## HfNi4As2 in P42/mnm
DFT-r2SCAN results
reflectance (λ = 450 nm): 43 %
reflectance (λ = 550 nm): 45 %
reflectance (λ = 633 nm): 45 %
reflectance (λ = 650 nm): 46 %

## CoRu3 in P-6m2, no. 187
DFT-r2SCAN results
reflectance (λ = 450 nm): 71 %
reflectance (λ = 550 nm): 73 %
reflectance (λ = 633 nm): 72 %
reflectance (λ = 650 nm): 72 %

## Y2GaSnGe in Pmmn, no. 59
DFT-r2SCAN results
reflectance (λ = 450 nm): 49 %
reflectance (λ = 550 nm): 53 %
reflectance (λ = 633 nm): 56 %
reflectance (λ = 650 nm): 56 %

## ScRhAl in P-62m, no. 189
DFT-r2SCAN results
reflectance (λ = 450 nm): 54 %
reflectance (λ = 550 nm): 48 %
reflectance (λ = 633 nm): 53 %
reflectance (λ = 650 nm): 53 %

## YTi2Ga4 in I4/mmm, no. 139
DFT-r2SCAN results
reflectance (λ = 450 nm): 48 %
reflectance (λ = 550 nm): 49 %
reflectance (λ = 633 nm): 52 %
reflectance (λ = 650 nm): 53 %

## Zr5Si2As2 in Cmce, no. 64
DFT-r2SCAN results
reflectance (λ = 450 nm): 42 %
reflectance (λ = 550 nm): 43 %
reflectance (λ = 633 nm): 47 %
reflectance (λ = 650 nm): 48 %

## LaMgCu in Pmma
DFT-r2SCAN results
reflectance (λ = 450 nm): 55 %
reflectance (λ = 550 nm): 62 %
reflectance (λ = 633 nm): 64 %
reflectance (λ = 650 nm): 64 %

## Sc4NiCu2Al in R-3m, no. 166
DFT-r2SCAN results
reflectance (λ = 450 nm): 43 %
reflectance (λ = 550 nm): 43 %
reflectance (λ = 633 nm): 43 %
reflectance (λ = 650 nm): 44 %

## MgSn in R-3m, no. 166
DFT-r2SCAN results
reflectance (λ = 450 nm): 74 %
reflectance (λ = 550 nm): 64 %
reflectance (λ = 633 nm): 66 %
reflectance (λ = 650 nm): 66 %

## Hf2MoGa5 in I4/mmm
DFT-r2SCAN results
reflectance (λ = 450 nm): 52 %
reflectance (λ = 550 nm): 55 %
reflectance (λ = 633 nm): 58 %
reflectance (λ = 650 nm): 59 %

## Sr2CuZn4Ge3 in P-4m2, no. 115
DFT-r2SCAN results
reflectance (λ = 450 nm): 51 %
reflectance (λ = 550 nm): 51 %
reflectance (λ = 633 nm): 47 %
reflectance (λ = 650 nm): 47 %

## HfZrBiAs in P63mc, no. 186
DFT-r2SCAN results
reflectance (λ = 450 nm): 50 %
reflectance (λ = 550 nm): 44 %
reflectance (λ = 633 nm): 45 %
reflectance (λ = 650 nm): 44 %